Relaxed structures from a DFT study of Cr on Al's site at the threading edge (a-type) dislocation in AlN (P63mc)

They can include metastable forms and reference structures, such as a clean host or a free molecule. Learned potentials proposed many of the starting structures, and made any amorphous part.

The defect in the dipole's cell (Al339CrN340, charge +1, net moment 2 μB), relaxed in r2SCAN:
680
Lattice="26.4386 0 -0.0002 1.6211 26.9622 -0.0001 0 0 9.9566" pbc="T T T"
Al 23.459 19.014 0.018
Al 26.279 19.317 0.005
Al 20.327 21.904 0.008
N 8.983 9.06 1.818
N 22.194 16.241 1.847
N 20.93 19.152 1.83
N 18.917 0.201 1.9
N 22.183 0.171 1.9
N 15.62 0.344 1.899
N 25.476 0.255 1.899
N 2.365 0.42 1.898
N 12.295 0.543 1.899
N 5.694 0.588 1.899
N 8.994 0.651 1.9
N 20.567 2.829 1.894
N 23.805 2.841 1.895
N 0.637 2.937 1.896
N 17.323 2.903 1.895
N 3.955 3.101 1.897
N 14.032 3.062 1.897
N 7.321 3.301 1.9
N 10.678 3.281 1.9
N 19.007 5.522 1.891
N 22.188 5.486 1.889
N 25.378 5.53 1.891
N 15.803 5.636 1.895
N 2.165 5.652 1.896
N 12.527 5.844 1.903
N 5.462 5.868 1.904
N 8.985 6.245 1.929
N 20.659 8.192 1.881
N 23.725 8.191 1.881
N 17.615 8.287 1.881
N 26.778 8.287 1.882
N 3.335 8.474 1.878
N 14.628 8.467 1.878
N 11.754 8.74 1.854
N 6.207 8.76 1.854
N 22.193 10.887 1.873
N 19.212 10.959 1.873
N 25.177 10.951 1.875
N 1.682 11.14 1.877
N 16.274 11.147 1.875
N 4.586 11.384 1.87
N 13.371 11.378 1.869
N 7.485 11.626 1.855
N 10.48 11.621 1.855
N 20.72 13.615 1.865
N 23.667 13.605 1.867
N 17.814 13.827 1.873
N 26.58 13.805 1.876
N 3.052 14.041 1.877
N 14.902 14.048 1.873
N 5.983 14.246 1.87
N 11.976 14.246 1.868
N 8.981 14.315 1.867
N 19.345 16.493 1.865
N 25.053 16.454 1.873
N 1.512 16.702 1.882
N 16.439 16.723 1.875
N 4.461 16.89 1.878
N 13.492 16.9 1.875
N 7.466 16.989 1.875
N 10.491 16.992 1.874
N 23.487 19.112 1.875
N 26.308 19.343 1.884
N 18.08 19.381 1.871
N 2.841 19.52 1.885
N 15.102 19.545 1.879
N 5.893 19.634 1.883
N 12.057 19.647 1.88
N 8.976 19.678 1.881
N 23.932 21.798 1.913
N 20.337 21.85 1.914
N 27.325 22.043 1.903
N 17.006 22.096 1.893
N 4.156 22.21 1.895
N 7.375 22.306 1.891
N 10.571 22.321 1.89
N 13.771 22.251 1.891
N 22.159 24.455 1.909
N 25.485 24.521 1.906
N 18.835 24.586 1.902
N 2.397 24.714 1.9
N 15.506 24.796 1.897
N 5.704 24.874 1.897
N 12.228 24.932 1.896
N 8.974 24.958 1.895
Cr 22.074 20.7 2.36
Al 18.931 2.015 2.474
Al 22.186 1.985 2.474
Al 25.458 2.062 2.474
Al 2.328 2.217 2.475
Al 15.649 2.153 2.474
Al 5.667 2.394 2.475
Al 12.323 2.354 2.474
Al 8.996 2.469 2.474
Al 20.588 4.631 2.475
Al 23.791 4.641 2.475
Al 0.578 4.733 2.477
Al 17.38 4.705 2.475
Al 3.853 4.892 2.478
Al 14.128 4.859 2.477
Al 7.22 5.098 2.496
Al 10.784 5.076 2.499
Al 19.105 7.319 2.478
Al 22.191 7.282 2.477
Al 25.283 7.326 2.479
Al 1.91 7.445 2.481
Al 16.051 7.432 2.479
Al 4.904 7.634 2.482
Al 13.063 7.616 2.481
Al 7.722 7.939 2.49
Al 10.233 7.921 2.487
Al 20.682 9.98 2.477
Al 23.703 9.979 2.478
Al 17.686 10.082 2.477
Al 26.706 10.08 2.479
Al 3.218 10.272 2.476
Al 14.742 10.268 2.474
Al 6.117 10.534 2.472
Al 11.843 10.52 2.47
Al 8.981 10.76 2.469
Al 19.211 12.739 2.474
Al 22.191 12.66 2.475
Al 25.177 12.729 2.478
Al 1.669 12.933 2.477
Al 16.288 12.944 2.473
Al 4.581 13.17 2.474
Al 13.377 13.168 2.471
Al 7.499 13.376 2.475
Al 10.462 13.373 2.474
Al 20.705 15.371 2.473
Al 23.678 15.359 2.477
Al 17.815 15.617 2.471
Al 26.579 15.589 2.478
Al 3.047 15.83 2.478
Al 14.908 15.841 2.473
Al 5.99 16.019 2.477
Al 11.967 16.021 2.474
Al 8.98 16.085 2.475
Al 22.201 17.957 2.47
Al 24.98 18.225 2.481
Al 19.41 18.269 2.47
Al 1.419 18.49 2.482
Al 16.528 18.515 2.474
Al 4.403 18.673 2.478
Al 13.547 18.685 2.474
Al 7.447 18.769 2.475
Al 10.508 18.772 2.474
Al 18.559 21.125 2.465
Al 25.754 21.068 2.452
Al 2.589 21.291 2.471
Al 15.329 21.322 2.468
Al 5.797 21.416 2.473
Al 12.146 21.431 2.471
Al 8.976 21.463 2.473
Al 23.832 23.636 2.47
Al 20.465 23.672 2.476
Al 27.218 23.831 2.474
Al 17.112 23.888 2.471
Al 4.092 23.997 2.474
Al 13.832 24.043 2.472
Al 7.358 24.096 2.474
Al 10.593 24.113 2.473
Al 22.164 26.292 2.474
Al 25.466 26.348 2.471
Al 18.861 26.405 2.473
Al 2.359 26.511 2.475
Al 15.538 26.6 2.473
Al 5.683 26.671 2.474
Al 12.244 26.736 2.473
Al 8.975 26.76 2.473
N 7.691 7.844 4.341
N 10.265 7.832 4.341
N 8.981 10.73 4.327
N 20.692 15.348 4.348
N 22.187 17.907 4.323
N 19.412 18.234 4.34
N 21.935 20.714 4.299
N 18.932 2.03 4.385
N 22.187 2.001 4.385
N 25.46 2.088 4.384
N 2.329 2.245 4.386
N 15.648 2.175 4.386
N 5.67 2.421 4.39
N 12.318 2.378 4.39
N 8.995 2.492 4.39
N 20.59 4.641 4.379
N 17.384 4.716 4.38
N 23.79 4.654 4.379
N 0.574 4.751 4.38
N 3.847 4.913 4.385
N 14.133 4.877 4.385
N 7.232 5.128 4.393
N 10.766 5.109 4.392
N 19.111 7.316 4.37
N 22.192 7.283 4.37
N 25.278 7.326 4.37
N 1.895 7.437 4.368
N 16.066 7.421 4.368
N 4.871 7.608 4.362
N 13.095 7.589 4.362
N 20.68 9.972 4.364
N 23.705 9.972 4.365
N 17.681 10.066 4.364
N 26.711 10.067 4.366
N 14.737 10.246 4.363
N 3.223 10.252 4.365
N 6.121 10.505 4.352
N 11.839 10.491 4.353
N 22.191 12.649 4.359
N 19.198 12.721 4.359
N 25.188 12.713 4.362
N 1.684 12.913 4.366
N 16.274 12.922 4.362
N 13.364 13.146 4.36
N 4.593 13.15 4.362
N 7.506 13.357 4.351
N 10.454 13.354 4.35
N 23.687 15.337 4.352
N 17.803 15.593 4.358
N 26.592 15.567 4.365
N 3.055 15.814 4.368
N 14.9 15.822 4.364
N 5.996 16.006 4.363
N 11.96 16.007 4.361
N 8.979 16.075 4.36
N 24.99 18.185 4.356
N 1.408 18.48 4.375
N 16.538 18.501 4.366
N 4.397 18.668 4.374
N 13.551 18.678 4.369
N 7.445 18.768 4.371
N 10.509 18.77 4.37
N 18.589 21.129 4.396
N 25.741 21.088 4.399
N 2.574 21.303 4.391
N 15.347 21.329 4.385
N 5.79 21.427 4.383
N 12.153 21.44 4.38
N 8.976 21.473 4.379
N 20.468 23.688 4.393
N 23.86 23.662 4.392
N 17.119 23.908 4.388
N 27.215 23.858 4.392
N 4.09 24.02 4.388
N 7.357 24.116 4.384
N 10.594 24.13 4.383
N 13.835 24.061 4.385
N 22.168 26.302 4.392
N 18.86 26.425 4.389
N 25.472 26.378 4.387
N 2.36 26.541 4.387
N 15.536 26.624 4.388
N 5.685 26.699 4.387
N 8.976 26.783 4.387
N 12.243 26.758 4.387
Al 5.448 5.877 4.938
Al 12.537 5.852 4.938
Al 8.981 6.302 4.86
Al 8.982 9 4.939
Al 18.912 0.231 4.963
Al 22.186 0.205 4.964
Al 25.489 0.299 4.964
Al 15.61 0.377 4.962
Al 2.373 0.456 4.964
Al 5.698 0.616 4.961
Al 12.289 0.57 4.96
Al 8.993 0.674 4.96
Al 17.321 2.927 4.961
Al 20.567 2.852 4.962
Al 23.808 2.867 4.962
Al 0.641 2.968 4.961
Al 3.957 3.131 4.959
Al 14.029 3.088 4.958
Al 7.321 3.329 4.952
Al 10.675 3.31 4.952
Al 19.01 5.533 4.959
Al 22.188 5.499 4.961
Al 25.376 5.543 4.959
Al 15.812 5.646 4.955
Al 2.156 5.666 4.955
Al 20.659 8.188 4.963
Al 23.725 8.188 4.964
Al 17.617 8.278 4.963
Al 26.776 8.28 4.964
Al 14.633 8.449 4.962
Al 3.33 8.459 4.963
Al 6.212 8.723 4.954
Al 11.75 8.704 4.953
Al 19.203 10.941 4.965
Al 22.192 10.873 4.966
Al 25.185 10.934 4.967
Al 1.694 11.117 4.965
Al 16.262 11.123 4.962
Al 4.601 11.359 4.962
Al 13.358 11.352 4.96
Al 7.497 11.595 4.959
Al 10.467 11.591 4.958
Al 20.709 13.587 4.966
Al 23.676 13.578 4.969
Al 17.794 13.796 4.962
Al 26.599 13.775 4.968
Al 3.071 14.015 4.966
Al 14.884 14.022 4.962
Al 5.998 14.224 4.964
Al 11.96 14.224 4.962
Al 8.981 14.298 4.961
Al 22.191 16.192 4.969
Al 19.326 16.445 4.962
Al 25.07 16.402 4.974
Al 1.526 16.676 4.972
Al 16.426 16.697 4.964
Al 4.472 16.873 4.97
Al 13.482 16.881 4.965
Al 7.47 16.978 4.966
Al 10.488 16.98 4.965
Al 23.486 18.948 5.015
Al 20.923 19.05 4.973
Al 26.293 19.314 4.989
Al 18.089 19.354 4.972
Al 2.836 19.51 4.977
Al 15.107 19.533 4.969
Al 5.892 19.632 4.971
Al 12.058 19.644 4.967
Al 8.977 19.678 4.967
Al 20.32 21.889 4.965
Al 24.125 21.932 5.03
Al 17.004 22.116 4.973
Al 27.356 22.076 4.98
Al 4.163 22.229 4.971
Al 7.377 22.32 4.967
Al 10.572 22.333 4.965
Al 13.771 22.264 4.966
Al 22.158 24.491 4.972
Al 18.82 24.623 4.968
Al 25.522 24.593 4.97
Al 2.411 24.752 4.969
Al 15.499 24.822 4.964
Al 5.711 24.902 4.966
Al 8.976 24.979 4.964
Al 12.225 24.953 4.963
N 11.754 8.74 6.833
N 6.207 8.76 6.832
N 8.983 9.06 6.796
N 4.586 11.384 6.849
N 13.371 11.378 6.847
N 7.485 11.626 6.833
N 10.479 11.621 6.833
N 20.72 13.613 6.843
N 23.668 13.604 6.845
N 5.983 14.246 6.848
N 11.975 14.246 6.847
N 8.981 14.315 6.845
N 22.195 16.233 6.824
N 19.337 16.481 6.844
N 20.914 19.135 6.834
N 23.483 19.123 6.84
N 18.918 0.203 6.878
N 22.186 0.175 6.878
N 15.621 0.344 6.878
N 25.479 0.261 6.878
N 2.366 0.421 6.876
N 12.296 0.542 6.877
N 5.694 0.588 6.877
N 8.994 0.651 6.878
N 20.567 2.83 6.873
N 23.806 2.842 6.873
N 0.638 2.938 6.874
N 17.323 2.904 6.874
N 3.955 3.102 6.875
N 14.033 3.062 6.876
N 7.321 3.301 6.878
N 10.678 3.281 6.878
N 19.006 5.522 6.869
N 22.188 5.487 6.868
N 25.378 5.53 6.869
N 15.803 5.636 6.873
N 2.165 5.653 6.874
N 12.527 5.844 6.881
N 5.462 5.868 6.882
N 8.985 6.245 6.908
N 20.659 8.192 6.859
N 23.725 8.191 6.86
N 17.615 8.287 6.859
N 26.778 8.287 6.86
N 3.335 8.475 6.857
N 14.627 8.467 6.856
N 22.193 10.887 6.852
N 19.212 10.958 6.852
N 25.177 10.951 6.853
N 1.682 11.14 6.856
N 16.274 11.146 6.854
N 17.811 13.824 6.851
N 26.58 13.806 6.855
N 3.052 14.041 6.855
N 14.901 14.047 6.852
N 25.053 16.455 6.853
N 1.512 16.703 6.86
N 16.437 16.722 6.854
N 4.461 16.891 6.857
N 13.491 16.9 6.853
N 7.465 16.989 6.854
N 10.491 16.992 6.853
N 26.305 19.347 6.865
N 18.075 19.377 6.852
N 2.84 19.521 6.864
N 15.101 19.544 6.858
N 5.892 19.634 6.862
N 12.056 19.647 6.859
N 8.976 19.678 6.86
N 20.402 21.85 6.872
N 23.95 21.834 6.886
N 27.327 22.046 6.884
N 17.021 22.093 6.879
N 4.156 22.21 6.874
N 13.775 22.25 6.871
N 7.375 22.306 6.87
N 10.572 22.321 6.869
N 22.169 24.464 6.886
N 25.496 24.538 6.884
N 18.84 24.585 6.883
N 2.399 24.716 6.879
N 15.509 24.794 6.876
N 5.705 24.874 6.875
N 12.229 24.931 6.874
N 8.974 24.958 6.874
Al 11.842 10.52 7.448
Al 8.981 10.76 7.447
Al 13.377 13.168 7.45
Al 22.19 17.956 7.435
Al 19.415 18.264 7.441
Al 22.152 20.667 7.355
Al 18.606 21.119 7.422
Al 15.339 21.321 7.446
Al 12.149 21.431 7.449
Al 20.479 23.657 7.437
Al 17.119 23.886 7.449
Al 18.931 2.016 7.452
Al 22.187 1.987 7.453
Al 25.459 2.065 7.454
Al 2.329 2.218 7.454
Al 15.649 2.153 7.452
Al 5.667 2.395 7.453
Al 12.323 2.353 7.453
Al 8.996 2.469 7.453
Al 20.588 4.631 7.453
Al 23.791 4.642 7.454
Al 0.578 4.734 7.455
Al 17.38 4.705 7.454
Al 3.853 4.893 7.457
Al 14.128 4.859 7.456
Al 7.221 5.098 7.474
Al 10.784 5.076 7.478
Al 19.105 7.319 7.456
Al 22.191 7.283 7.456
Al 25.283 7.326 7.457
Al 1.91 7.445 7.46
Al 16.051 7.432 7.458
Al 4.904 7.634 7.461
Al 13.063 7.616 7.459
Al 7.721 7.939 7.468
Al 10.233 7.921 7.465
Al 20.682 9.98 7.455
Al 23.703 9.979 7.456
Al 17.686 10.081 7.455
Al 26.706 10.08 7.457
Al 3.219 10.272 7.455
Al 14.741 10.267 7.453
Al 6.117 10.534 7.45
Al 19.21 12.738 7.453
Al 22.191 12.66 7.454
Al 25.177 12.729 7.456
Al 1.669 12.933 7.455
Al 16.286 12.942 7.451
Al 4.581 13.171 7.453
Al 7.499 13.376 7.453
Al 10.462 13.373 7.452
Al 20.703 15.37 7.452
Al 23.678 15.358 7.458
Al 17.812 15.613 7.45
Al 26.579 15.59 7.459
Al 3.046 15.831 7.456
Al 14.907 15.841 7.451
Al 5.99 16.019 7.455
Al 11.966 16.021 7.453
Al 8.979 16.085 7.453
Al 24.969 18.231 7.461
Al 1.416 18.491 7.462
Al 16.529 18.516 7.452
Al 4.402 18.673 7.457
Al 13.547 18.685 7.452
Al 7.447 18.769 7.454
Al 10.508 18.773 7.452
Al 25.749 21.075 7.451
Al 2.588 21.291 7.454
Al 5.797 21.416 7.452
Al 8.977 21.463 7.451
Al 23.844 23.647 7.452
Al 27.219 23.835 7.455
Al 4.093 23.997 7.454
Al 13.834 24.042 7.45
Al 7.358 24.096 7.452
Al 10.593 24.113 7.451
Al 22.166 26.294 7.451
Al 18.864 26.403 7.45
Al 25.47 26.354 7.455
Al 2.36 26.512 7.454
Al 15.54 26.599 7.451
Al 5.684 26.672 7.452
Al 12.244 26.736 7.451
Al 8.975 26.76 7.451
N 19.111 7.316 9.348
N 22.192 7.283 9.349
N 25.278 7.325 9.349
N 1.894 7.437 9.347
N 16.066 7.421 9.346
N 4.871 7.608 9.34
N 13.095 7.589 9.34
N 7.691 7.844 9.319
N 10.265 7.832 9.319
N 20.68 9.972 9.343
N 23.705 9.972 9.344
N 17.681 10.066 9.343
N 26.711 10.067 9.344
N 14.737 10.246 9.342
N 3.223 10.253 9.343
N 6.12 10.505 9.331
N 11.839 10.491 9.331
N 8.98 10.73 9.305
N 22.191 12.649 9.338
N 19.199 12.722 9.338
N 25.188 12.714 9.34
N 1.682 12.914 9.344
N 16.274 12.923 9.341
N 13.364 13.147 9.339
N 4.593 13.151 9.34
N 7.505 13.357 9.329
N 10.454 13.354 9.328
N 20.694 15.348 9.328
N 23.686 15.337 9.332
N 17.806 15.595 9.339
N 26.587 15.572 9.345
N 3.052 15.815 9.347
N 14.901 15.823 9.342
N 5.995 16.007 9.342
N 11.961 16.008 9.34
N 8.979 16.075 9.339
N 22.194 17.907 9.293
N 19.422 18.239 9.324
N 24.966 18.197 9.338
N 16.543 18.503 9.346
N 13.553 18.678 9.348
N 7.444 18.768 9.349
N 10.509 18.77 9.348
N 18.931 2.031 9.364
N 22.187 2 9.364
N 25.459 2.084 9.363
N 2.328 2.244 9.364
N 15.648 2.175 9.365
N 5.67 2.421 9.368
N 12.319 2.378 9.368
N 8.995 2.492 9.369
N 20.59 4.641 9.357
N 0.574 4.75 9.359
N 17.384 4.716 9.359
N 23.79 4.654 9.357
N 3.847 4.913 9.363
N 14.133 4.876 9.363
N 7.232 5.128 9.371
N 10.766 5.109 9.37
N 1.4 18.48 9.354
N 4.393 18.669 9.353
N 22.172 20.718 9.421
N 18.625 21.126 9.367
N 25.704 21.086 9.388
N 2.564 21.303 9.371
N 15.354 21.328 9.362
N 5.788 21.427 9.362
N 12.155 21.44 9.358
N 8.976 21.473 9.358
N 23.839 23.647 9.378
N 20.475 23.681 9.371
N 17.122 23.907 9.366
N 27.209 23.854 9.371
N 4.087 24.02 9.366
N 7.357 24.116 9.363
N 10.594 24.13 9.361
N 13.836 24.06 9.363
N 22.166 26.304 9.371
N 18.862 26.425 9.367
N 25.467 26.366 9.371
N 2.359 26.538 9.366
N 15.537 26.623 9.366
N 5.684 26.698 9.366
N 8.976 26.783 9.365
N 12.243 26.758 9.365
Al 8.981 6.302 9.838
Al 18.912 0.232 9.941
Al 22.186 0.203 9.942
Al 25.485 0.292 9.942
Al 15.611 0.376 9.94
Al 2.372 0.454 9.942
Al 5.697 0.615 9.939
Al 12.289 0.57 9.938
Al 8.993 0.674 9.938
Al 17.321 2.927 9.939
Al 20.567 2.852 9.94
Al 23.808 2.866 9.94
Al 0.64 2.966 9.939
Al 3.956 3.13 9.937
Al 14.029 3.088 9.936
Al 7.321 3.329 9.93
Al 10.675 3.31 9.93
Al 19.01 5.533 9.938
Al 22.189 5.498 9.939
Al 25.375 5.543 9.938
Al 15.812 5.646 9.933
Al 2.156 5.665 9.933
Al 5.448 5.877 9.916
Al 12.537 5.852 9.916
Al 20.66 8.188 9.941
Al 23.725 8.188 9.942
Al 17.617 8.278 9.941
Al 26.776 8.28 9.942
Al 14.633 8.449 9.94
Al 3.33 8.459 9.942
Al 6.212 8.723 9.932
Al 11.75 8.704 9.931
Al 8.982 9 9.917
Al 19.203 10.941 9.943
Al 22.192 10.873 9.944
Al 25.185 10.935 9.945
Al 1.694 11.119 9.943
Al 16.262 11.124 9.94
Al 4.6 11.359 9.94
Al 13.358 11.352 9.938
Al 7.497 11.596 9.937
Al 10.467 11.591 9.936
Al 20.71 13.588 9.944
Al 23.675 13.579 9.947
Al 17.795 13.798 9.94
Al 26.597 13.779 9.945
Al 3.07 14.016 9.944
Al 14.884 14.022 9.94
Al 5.998 14.224 9.942
Al 11.961 14.224 9.94
Al 8.981 14.298 9.939
Al 22.192 16.201 9.943
Al 19.331 16.45 9.937
Al 25.061 16.415 9.949
Al 16.427 16.698 9.942
Al 4.47 16.873 9.948
Al 13.483 16.882 9.944
Al 7.469 16.978 9.944
Al 10.488 16.98 9.943
Al 20.947 19.068 9.909
Al 18.099 19.354 9.945
Al 15.11 19.533 9.947
Al 5.89 19.632 9.949
Al 12.059 19.644 9.945
Al 8.977 19.678 9.945
Al 17.011 22.115 9.943
Al 4.157 22.228 9.949
Al 7.376 22.32 9.945
Al 10.573 22.333 9.943
Al 13.773 22.263 9.943
Al 22.158 24.493 9.945
Al 18.821 24.623 9.942
Al 25.502 24.566 9.945
Al 2.405 24.748 9.947
Al 15.5 24.822 9.942
Al 5.709 24.901 9.944
Al 8.976 24.979 9.942
Al 12.225 24.953 9.941
Al 1.522 16.677 9.95
Al 2.83 19.51 9.955
Al 23.946 21.853 9.955
Al 27.328 22.07 9.954
